DFT results

HSE06 hybrid DFT run on zinc-blende GaAs in F-43m, K on Ga's site (remark: not converged with the cell's size; spin-orbit coupling matters here, and is left out; a charge may not be stable) finished: (0/1-) acceptor level above the valence band = 0.52 eV, (0/1-) acceptor level below the conduction band = 0.84 eV
optB88-vdW//r2SCAN+rVV10 run on ruthenium (0001) surface with an ordered (2×2) oxygen adlayer in hcp hollows at 1/4 monolayer coverage, reaction Hf(NEtMe)4 → Hf(NEtMe)3* + NEtMe* (Hf(NEtMe)4 = tetrakis(ethylmethylamido)hafnium), supercell area of 1.01 nm² (remark: r2SCAN+rVV10 missed its lab check on barriers; crowded by its periodic images) finished: reaction barrier from the adsorbed state = 0.15 eV, energy of the transition state with respect to the separated reactants = -2.69 eV
PBE0-D3(BJ) run on gas-phase reaction Se(nPr)2 → SeH(nPr) + propene (remark: not checked against measurements) finished: enthalpy of activation at 298 K (one step) = 267.0 kJ mol⁻¹, ΔS‡ (298 K, 1 bar), one step = 11 J/(mol K)
DFT-LDA run on oxygen-deficient m-Hf0.25Zr0.75O2, S.G. P21/c, 3.12% of the oxygen sublattice vacant without charge compensation, unstressed, disorder represented by a single Zr24Hf8O62 quasirandom cell (remark: not checked against measurements) finished: shortest pseudocubic lattice parameter = 5.071 Å, second-longest pseudocubic lattice parameter = 5.172 Å, longest pseudocubic lattice constant = 5.221 Å
ωB97M-V//ωB97X-D3(BJ) run on CoO⁻ formation by gas-phase elimination of atomic I from CoOI⁻ (remark: not checked against measurements; a ground state's spin is unsure) finished: ΔE_diss(0 K) = 4.13 eV
PBE0-D3(BJ)//ωB97X-D3(BJ) run on dissociation of GeHFCl2 into GeFCl2 and H in the gas phase (remark: not checked against measurements) finished: BDE(0 K) = 3.25 eV
HISS run on F-for-O substitution in amorphous In-Zn oxide with 1 In to every 1 Zn, E_F at CBM, vs. ½F2 and ½O2, original O-site coordination: 1 Zn (1.95 Å) + 2 In (2.05, 2.11 Å) (remark: a learned potential made the glass; not checked against measurements; one site in one model; the ion has left its site, so it's more like an interstitial near a neutral vacancy) finished: E^f (q = -1) = 0.20 eV
r2SCAN on r2SCAN+rVV10 geometries run on bare Ge(100), with buckled dimers (p(2×2)), reacted BCl3 (split into BCl2 (on Ge) and Cl (on Ge)), coverage 0.78 per nm² (remark: other products may be lower) finished: adsorbate-induced VL shift vs. the surface before adsorption = 0.30 eV
HSE06 ΔSCF on r2SCAN geometries run on c-BN, hydrogen–silicon complex (H_i–Si_B), charge 0, atom: Si with 1 H at 1.41 Å and 4 N at 1.71 to 1.76 Å, part of the defect (remark: such values missed their lab check; the frozen core may make Si's shifts 10 to 20% too large) finished: Si 2p binding energy minus that of silicon substituting for boron in charge state +1 = -1.84 eV
transition-state theory on rev-vdW-DF2//r2SCAN+rVV10 (no better than guessing on published processes) run on pristine Ru(0001) compared to a-SiO2 with a surface OH density of 4.1 per nm², initial uptake of bis(ethylcyclopentadienyl)ruthenium after the inhibitor hexamethyldisilazane (100 Pa; a full layer wherever it stays), at 10 Pa precursor (remark: this method missed its lab check on sticking probabilities; first steps on ideal surfaces, not a film's selectivity; one patch of a glass that a learned potential made; the reference surface relaxed to a lower form; the slab has a lower form; this approach missed its lab check on selectivity; uptake on Ru(0001) is rough; uptake on SiO2 is rough) finished: base-10 logarithm of the uptake rate on Ru(0001) relative to SiO2 at 150 °C = 43.9, base-10 logarithm of the uptake rate on Ru(0001) relative to SiO2 at 250 °C = 35.8
harmonic transition-state theory on rev-vdW-DF2 run on the reaction CH3CCH* → CH3CC* + H* on Al/Ni-terminated NiAl(110) (remark: this method missed its lab check on barriers) finished: log₁₀ of the forward rate constant k_f (s⁻¹) at 200 °C = 1.0, log₁₀ of the forward rate constant k_f (s⁻¹) at 300 °C = 3.3, log₁₀ of the forward rate constant k_f (s⁻¹) at 400 °C = 4.9, base-10 logarithm of the per-site reverse rate constant in s⁻¹ at 300 °C and unit coverages = 5.4, log₁₀ of the surface reaction probability per collision from the gas phase at 300 °C = 0.0
optB88-vdW//rev-vdW-DF2 run on surface step NH3* + Cl* → NH2* + HCl* on an Mo(110) slab carrying 5.3 preadsorbed Cl atoms per nm², A = 1.12 nm² (remark: the same calculation in rev-vdW-DF2 missed its lab check on clean surfaces' barriers; the clean surface's value is doubtful) finished: difference in gas-referenced transition-state energy between the covered and clean surfaces (covered − clean) = 0.47 eV